r2SCAN gives a complex of As replacing N and Be replacing Ga in wurtzite GaN [P6_3mc] (charge +1, Cs symmetry) (remark: the structure may be metastable in r2SCAN; the structure changed as it relaxed) a mean distance from Be to 3 N neighbours (for the defect's Be) of 1.702 Å and a net spin moment of 0 μB.